Computed values

glassy Si₀.₇₈Sr₀.₂₂O₀.₅₆N₀.₈₁ | DFT (r2SCAN) (remark: a learned potential made the glass) | low-frequency dielectric constant: 9.60
glassy ZrO₂–HfO₂–BaO (54 mol% ZrO₂, 38 mol% HfO₂, 8 mol% BaO) | r2SCAN with HSE06's shift (remark: a learned potential made the glass) | calculated Tauc gap: 5.17 eV | refractive index at 633 nm: 2.114
glassy Se₄₉Sb₂₆As₂₅ | r2SCAN with HSE06's shift (remark: a learned potential made the glass; this method failed a lab check: Tauc gap, between like materials) | calculated Tauc gap: 1.18 eV
melt-quenched amorphous W₅₁Y₂₀Al₁₇Ta₁₂ | DFT (r2SCAN) (remark: a learned potential made the glass) | material density: 11.81 g cm⁻³ | ⟨CN⟩: 12.3 | mean bond length: 3.005 angstrom | formation energy per atom: 0.243 eV per atom